* non-crystalline HfO₂ with 6.7 surface OH groups per square nanometer, reaction O-H* + Hf(NMe2)4 → O-Hf(NMe2)3* + HNMe2 (Hf(NMe2)4 = tetrakis(dimethylamido)hafnium) at a full inhibitor layer of (dimethylamino)dimethyl(3,3,3-trifluoropropyl)silane (bound by SiMe2(C2H4CF3)(NMe2) + H* → SiC5H10F3* + C2H7N; 1.7 per nm²), less one molecule per cell,, 1.19 nm² cell, gas at 10 Pa: transition-state theory on optB88-vdW//r2SCAN+rVV10 (remark: not checked against measurements; from a constrained structure, not a true saddle; one patch of a glass that a learned potential made; the true top may be higher; with estimated vibrations) log10 of the rate constant of the reaction from the adsorbed state in s⁻¹ (250 °C) 9.4, log10 of the reaction probability per collision (250 °C) -0.4
* non-crystalline SiO₂ with 4.1 surface OH groups per square nanometer, HfCl4 adsorbed on a full inhibitor layer of phenylphosphonic acid (bound by PhPO3H2 + OH* → PC6H6O3* + H2O; 3.4 per nm²), 1.45 nm² cell: r2SCAN+rVV10 (remark: not checked against measurements; includes a rearrangement of the surface; one patch of a glass that a learned potential made; the slab has a lower form) molecular adsorption energy (negative if bound) -1.53 eV
* clean (111) facet of Cu, reaction Ru(PhEt)(Et-chd) → Ru(PhEt)* + Et-chd* (Ru(PhEt)(Et-chd) = (1-ethyl-1,4-cyclohexadiene)(ethylbenzene)ruthenium) at a full inhibitor layer of acetic acid (bound by AcOH → C2H3O2* + ½ H2; 6.7 per nm²), less one molecule per cell,, 1.48 nm² cell, gas at 10 Pa: transition-state theory on rev-vdW-DF2//r2SCAN+rVV10 (remark: not checked against measurements; a surface atom is drawn up, over an unknown barrier; from a constrained structure, not a true saddle; the final products' energy is unknown; the inhibitors move aside, over an unknown barrier; with estimated vibrations) log10 of the net rate per site in s⁻¹, ignoring competing reactions (150 °C) -30.4, log10 of the net rate per site in s⁻¹, ignoring competing reactions (250 °C) -24.5, log10 of the net rate per site in s⁻¹, ignoring competing reactions (350 °C) -20.4
* clean (100) surface of TiN, reaction RuCpEt(CO)2 → Ru(C5H5)(CO)2* + Et* (RuCpEt(CO)2 = dicarbonyl(cyclopentadienyl)(ethyl)ruthenium) at a full inhibitor layer of butanethiol (bound by BuSH → C4H9S* + ½ H2; 5.6 per nm²), less one molecule per cell,, 1.78 nm² cell, gas at 10 Pa: transition-state theory on optB88-vdW//r2SCAN+rVV10 (remark: not checked against measurements; from a constrained structure, not a true saddle; its electronic state is in doubt; the inhibitors move aside, over an unknown barrier; the reference layer relaxed to a lower form; with estimated vibrations) log10 of the rate constant of the reaction from the adsorbed state in s⁻¹ (250 °C) -23.8
* clean (0001) facet of Ru, reaction Ru(EtCp)2 → C14H17Ru* + H* (by C-H scission; Ru(EtCp)2 = bis(ethylcyclopentadienyl)ruthenium) at a full inhibitor layer of (3-aminopropyl)triethoxysilane (bound by APTES → SiC9H22NO3* + ½ H2; 1.3 per nm²), 1.57 nm² cell: rev-vdW-DF2//r2SCAN+rVV10 (remark: not checked against measurements; the inhibitors move aside, over an unknown barrier) transition-state energy (relative to the separated reactants) 0.07 eV, activation barrier (from the adsorbed state) 0.90 eV, shift of the transition-state energy by the inhibitor (inhibited less uninhibited surface, each at its best site) 1.91 eV, reaction energy (from the separated reactants to the adsorbed products) -0.84 eV
* clean (110) facet of W, (cyclopentadienyl)tris(dimethylamido)hafnium adsorbed on a full inhibitor layer of ethanethiol (bound by EtSH → C2H5S* + ½ H2; 6.1 per nm²), 1.48 nm² cell: rev-vdW-DF2//r2SCAN+rVV10 (remark: not checked against measurements) molecular adsorption energy (negative if bound) -0.47 eV
* a-Si₃N₄ slab terminated by NH₂ (4.3 nm⁻²) and NH (4.3 nm⁻²), reaction N-H* + Mn(EtCp)2 → N-Mn(EtCp)* + EtCpH (Mn(EtCp)2 = bis(ethylcyclopentadienyl)manganese), 1.16 nm² cell: optB88-vdW//r2SCAN+rVV10 (remark: r2SCAN+rVV10 missed its lab check on barriers; its edge-sharing tetrahedra may be unusually reactive; one patch of a glass that a learned potential made; the gas's spin state is unsure; the slab has a lower form) transition-state energy (relative to the separated reactants) -0.66 eV